Calculated properties

Task: estimate the DFT-HSE06 result for Li2AcBS4 (100) (I-42m) (6.3 Å film).
Answer: avg. NN distance r_NN 2.162 angstrom, film thickness measured between the outermost atomic centers 5.751 angstrom and shortest interatomic distance 1.915 angstrom